Computed values

PBE+D3(BJ) gives TlGaSSe (space group P3m1, trigonal) (+0.75% biaxial strain in the (0001) plane) an energy relative to the unstrained structure of 0.673 meV atom⁻¹ and a mean in-plane stress (negative in compression) of 0.605 GPa. PBE gives GaAlNP (space group P3m1, trigonal) (+2.4% uniaxial strain along [11-20]) an energy relative to the unstrained structure of 3.423 meV atom⁻¹ and an axial stress under uniaxial loading (tensile positive) of 2.858 GPa. PET-OMat-S (machine-learned potential) predicts that delta-MoN (space group P63mc) (+2% biaxial strain in the (0001) plane) has an energy relative to the unstrained structure of 12.46 meV atom⁻¹ and a mean in-plane stress (negative in compression) of 9.595 GPa. PBEsol gives PbSiS₃ (space group R3c, #161) (-2% [0001] uniaxial strain) an energy relative to the unstrained structure of 0.430 meV atom⁻¹ and an axial stress under uniaxial loading (tensile positive) of -0.243 GPa.